Simulation summary

crystal, space group, system, theory, ballistic conductance per area (across the (001) plane) [×10¹⁵ S/m²], ballistic conductance per area (across the (100) plane) [×10¹⁵ S/m²], ballistic conductance per area (across the (010) plane) [×10¹⁵ S/m²], ballistic conductance per area (across the (110) plane) [×10¹⁵ S/m²], ballistic conductance per area (across the (101) plane) [×10¹⁵ S/m²], ballistic conductance per area (across the (011) plane) [×10¹⁵ S/m²]
PtGe2 (platinum digermanide), "Pnnm, no. 58", "relaxed using the r2SCAN functional, c the shortest axis and b the longest", GGA-PBEsol, 0.423, 0.412, 0.511, 0.482, 0.426, 0.443